Calculated properties

- SiGe (F-43m) with C on 6.25% of the Si sites (1.5×10²¹ cm⁻³), ordered alloy, periodic array of neutral dopants, at the undoped r2SCAN lattice, no spin-orbit coupling: r2SCAN (remark: not checked against measurements) CB velocity ratio (doped/undoped, corrected for zone folding, at the E_F expected for 1 e⁻ per dopant) 0.91, fraction of spectral weight remaining in the unfolded conduction band at the one-electron-per-dopant filling level 76 %, fraction of conduction-band weight on carbon at the level one electron per dopant would fill to 6.4 %, conduction-band character from the original atom on the dopant site before substitution, at the one-electron-per-dopant Fermi level 3.0 %
- crystalline InGaZnO4 (R3m) at a substitutional H doping level of 1.4×10²¹/cm³ (O-site fraction 2.78%), crystal with Ga and Zn in separate layers, periodic array of neutral dopants, site beside 1 Ga and 3 Zn, at the undoped r2SCAN lattice, site symmetry m, no spin-orbit coupling: HSE06 on r²SCAN geometries (remark: not checked against measurements) v_doped/v_undoped (band velocity at the Fermi surface, supercell folding corrected) 0.93, band-unfolding weight on the Fermi surface 90 %, relative H weight in the band's Fermi-surface states 0.6 %, fraction of the band on the replaced host atom prior to doping, at the Fermi surface 1.2 %
- Si3Ge:C (P-4m2, [C] = 2.5×10²⁰ cm⁻³, 0.694% of Si sites), ordered alloy, periodic array of neutral dopants, site beside 4 Si, at the undoped r2SCAN lattice, site symmetry -42m, no spin-orbit coupling: TASK on r²SCAN geometries (remark: not checked against measurements; another form is close in energy, and other methods may prefer it) CB velocity ratio (doped/undoped, corrected for zone folding, at the E_F expected for 1 e⁻ per dopant) 1.01, fraction of spectral weight remaining in the unfolded conduction band at the one-electron-per-dopant filling level 98 %, fraction of conduction-band weight on carbon at the level one electron per dopant would fill to 0.0 %, conduction-band character from the original atom on the dopant site before substitution, at the one-electron-per-dopant Fermi level 0.2 %
- As-substituted 3C-SiC (F-43m) at a doping level of 1.8×10²¹ atoms/cm³ (3.7% of Si lattice positions), periodic dopants in charge state q = 0, undoped lattice parameters from r2SCAN, w/o SOC: HSE06 on r²SCAN geometries (remark: not checked against measurements) v_doped/v_undoped (band velocity at the Fermi surface, supercell folding corrected) 1.01, band-unfolding weight on the Fermi surface 99 %, relative As weight in the band's Fermi-surface states 4.6 %, fraction of the band on the replaced host atom prior to doping, at the Fermi surface 2.5 %
- GaN (P63mc) with Ge on 6.25% of the Ga sites (2.7×10²¹ cm⁻³), periodic array of neutral dopants, at the undoped r2SCAN lattice, no spin-orbit coupling: LAK on r²SCAN geometries (remark: not checked against measurements) v_doped/v_undoped (band velocity at the Fermi surface, supercell folding corrected) 1, band-unfolding weight on the Fermi surface 90 %, relative Ge weight in the band's Fermi-surface states 8.9 %, fraction of the band on the replaced host atom prior to doping, at the Fermi surface 2.3 %
- Sb-substituted 3C-SiC (F-43m) at a doping level of 3.0×10²¹ atoms/cm³ (6.25% of C lattice positions), periodic dopants in charge state q = 0, undoped lattice parameters from r2SCAN, w/o SOC: r2SCAN (remark: not checked against measurements) v_doped/v_undoped (band velocity at the Fermi surface, supercell folding corrected) 1.02, band-unfolding weight on the Fermi surface 71 %, relative Sb weight in the band's Fermi-surface states 9.6 %, fraction of the band on the replaced host atom prior to doping, at the Fermi surface 1.5 %
- B-doped GaAs (F-43m, 6.25% of Ga sites substituted, 1.4×10²¹ cm⁻³), periodic dopants in charge state q = 0, undoped lattice parameters from r2SCAN, w/o SOC: LAK on r²SCAN geometries (remark: not checked against measurements) CB velocity ratio (doped/undoped, corrected for zone folding, at the E_F expected for 1 e⁻ per dopant) 0.97, fraction of spectral weight remaining in the unfolded conduction band at the one-electron-per-dopant filling level 89 %, fraction of conduction-band weight on boron at the level one electron per dopant would fill to 4.5 %, conduction-band character from the original atom on the dopant site before substitution, at the one-electron-per-dopant Fermi level 3.9 %
- SiGe (space group F-43m) doped with 3.7×10²⁰ cm⁻³ P occupying 1.56% of the Si sublattice, chemically ordered alloy, periodic neutral impurities, r2SCAN lattice of the undoped host, spin-orbit coupling neglected: LAK on r²SCAN geometries (remark: not checked against measurements) v_doped/v_undoped (band velocity at the Fermi surface, supercell folding corrected) 0.95, band-unfolding weight on the Fermi surface 80 %, relative P weight in the band's Fermi-surface states 6.4 %, fraction of the band on the replaced host atom prior to doping, at the Fermi surface 0.7 %